Q: What does r²SCAN give for a neutral In vacancy in In2TiO5 (Cmcm, no. 63) (48-atom cell)?
A: The net spin moment of the cell is 3 μB and the largest spin moment on one atom is 0.662 μB.

Task: estimate the MS-PBEl result for ordered Sr0.5Ca0.5PdGa2Si (C2, no. 5) (remark: doubtful: this method may have relaxed the cell to another structure than the given one).
Answer: density of states within about 0.4 eV of the Fermi level 0.325 states/eV per atom and energy of mixing from CaPdGa2Si and SrPdGa2Si in the Imm2 structure 6.526 meV/atom

Task: estimate the HSE06 result for a neutral P vacancy in HfNi4P2 (P42/mnm) (28-atom cell, from the pure elements) (remark: doubtful: it includes the strain energy of another functional's geometry).
Answer: formation energy 3.67 eV

Task: estimate the r²SCAN result for a thin (110)-oriented layer of Au2AgZn (about 10 Å thick) (remark: doubtful).
Answer: density of states within about 0.2 eV of the Fermi level 0.215 states/eV per atom